Computed values

| Formula | System | Functional | Remark | Rhodium–silicon distance for the 3 closest silicon neighbors [angstrom] | Stretching force constant between rhodium and each of its 3 nearest silicon atoms [eV/Å²] | d(Rh–Si) for the 4th nearest Si atom [angstrom] | Rh–Si stretching force constant for the 4th nearest Si atom [eV/Å²] |
|---|---|---|---|---|---|---|---|
| elemental silicon | Rh at a substitutional site, charge state q = 0, spin S = 1/2 | DFT-r2SCAN | rough, as its electronic state depends on the k-points | 2.31 | 8.9 | 2.34 | 8.3 |